Simulation summary

transition-state theory on optB88-vdW//r2SCAN+rVV10 gives the reaction MoCl5 → MoCl4* + Cl* at a full inhibitor layer of phenylphosphonic acid (bound by PhPO3H2 → PC6H6O3* + ½ H2; 4.5 per nm²) on clean (100)-oriented TiN surface (cell footprint 1.78 nm², gas pressure set to 10 Pa) (remark: not checked against measurements; a product has no bond to the surface, and might desorb; each molecule is taken to wait as the bound ion; from a constrained structure, not a true saddle; the adsorbed precursor is ionized, so this holds only at about one per cell; the product can fall back, so it assumes a further step that takes 1 s; the top may be a constrained point on the way into the layer; with estimated vibrations) a log10 of the net rate per site in s⁻¹, ignoring competing reactions (250 °C) of -5.3, a log10 of the net rate per site in s⁻¹, ignoring competing reactions (400 °C) of -3.9 and a log10 of the net rate per site in s⁻¹, ignoring competing reactions (550 °C) of -5.8.

transition-state theory on r2SCAN+rVV10 predicts that the reaction [C6H6N]* + HfCp2Cl2 → Cl* + [C6H6N]Hf(C5H5)2Cl* (HfCp2Cl2 = dichlorobis(cyclopentadienyl)hafnium) at a full inhibitor layer of aniline (bound by aniline → C6H6N* + ½ H2; 2.7 per nm²), less one molecule per cell, on bare W(110) slab (cell footprint 1.48 nm², gas pressure set to 10 Pa) (remark: not checked against measurements; from a constrained structure, not a true saddle; the product can fall back, so it assumes a further step that takes 1 s; with estimated vibrations) has a log10 of the net rate per site in s⁻¹, ignoring competing reactions (150 °C) of -7.7, a log10 of the net rate per site in s⁻¹, ignoring competing reactions (250 °C) of -4.4 and a log10 of the net rate per site in s⁻¹, ignoring competing reactions (350 °C) of -5.6.

transition-state theory on rev-vdW-DF2//r2SCAN+rVV10 predicts that the reaction Hf(OiPr)4 → C12H27HfO4* + H* (by C-H scission; Hf(OiPr)4 = tetraisopropoxohafnium) at a full inhibitor layer of butanethiol (bound by BuSH → C4H9S* + ½ H2; 6.1 per nm²), less one molecule per cell, on bare Cu(111) slab (cell footprint 1.48 nm², gas pressure set to 10 Pa) (remark: not checked against measurements; a surface atom is drawn up, over an unknown barrier; an unconfirmed saddle; assumes that the H is carried off; with estimated vibrations) has a log10 of the net rate per site in s⁻¹, ignoring competing reactions (150 °C) of -16.5, a log10 of the net rate per site in s⁻¹, ignoring competing reactions (250 °C) of -14.0 and a log10 of the net rate per site in s⁻¹, ignoring competing reactions (350 °C) of -12.3.

transition-state theory on HSE06-D3(BJ)//r2SCAN+rVV10 predicts that the reaction O-H* + Hf(NMe2)4 → O-Hf(NMe2)3* + HNMe2 (Hf(NMe2)4 = tetrakis(dimethylamido)hafnium) at a full inhibitor layer of (dimethylamino)dimethyl(3,3,3-trifluoropropyl)silane (bound by SiMe2(C2H4CF3)(NMe2) + H* → SiC5H10F3* + C2H7N; 1.7 per nm²), less one molecule per cell, on amorphous HfO2 with 6.7 OH per nm² (1.19 nm² cell, gas at 10 Pa) (remark: not checked against measurements; from a constrained structure, not a true saddle; one patch of a glass that a learned potential made; the true top may be higher; with estimated vibrations) has a log10 of the net rate per site in s⁻¹, ignoring competing reactions (150 °C) of 4.1, a log10 of the net rate per site in s⁻¹, ignoring competing reactions (250 °C) of 4.0 and a log10 of the net rate per site in s⁻¹, ignoring competing reactions (350 °C) of 2.6.